Simulation summary

Q: What does r²SCAN+rVV10 give for the etch step (*Si)GeHF2 + HF(g) → *SiH + GeHF3(g) (HF breaking the last Ge-Si back bond) on slab of Si(111) whose top-layer atoms are each capped with one H (1.15 nm² slab model)?
A: The interatomic distance between the newly bonded Si and H atoms in the product is 1.50 Å.